{"compound": "defect pyrochlore CrNiRbF₆", "space_group": "Imma", "method": "r²SCAN", "remark": "the magnetic order is undecided", "net spin moment [μB per atom]": 0.1}
{"compound": "Ba2IrTaSe6", "space_group": "P-3m1", "method": "r2SCAN+rVV10", "net spin moment [μB per atom]": 0.0}
{"compound": "monoclinic IrCu₂Li₂O₆", "space_group": "C2/m", "method": "r²SCAN", "net spin moment [μB per atom]": 0.0}
{"compound": "tetragonal Li₂Te", "space_group": "P4/nmm", "method": "HSEsol", "net spin moment [μB per atom]": 0.0}
{"compound": "KTl5S3", "space_group": "C2/m", "method": "r2SCAN+rVV10", "net spin moment [μB per atom]": 0.0}
{"compound": "trigonal Th₂AsN₂", "space_group": "P3̄m1", "method": "r2SCAN+rVV10", "remark": "the magnetic order is undecided", "net spin moment [μB per atom]": 0.0}
{"compound": "Li3AsO4", "space_group": "Pmn21", "method": "r²SCAN", "net spin moment [μB per atom]": 0.0}
{"compound": "CdBr2", "space_group": "P63mc", "method": "r2SCAN+rVV10", "net spin moment [μB per atom]": 0.0}
{"compound": "tetragonal Ir₂KGe₂", "space_group": "I4/mmm", "method": "r²SCAN", "net spin moment [μB per atom]": 0.0}
{"compound": "rhombohedral GaLi₈Ge", "space_group": "R3̄m", "method": "r²SCAN", "net spin moment [μB per atom]": 0.0}
{"compound": "tetragonal PdLa₆I₁₀", "space_group": "I4/mmm", "method": "r2SCAN+rVV10", "net spin moment [μB per atom]": 0.0}
{"compound": "KFeTe2", "space_group": "I-4m2", "method": "r2SCAN+rVV10", "net spin moment [μB per atom]": 0.0}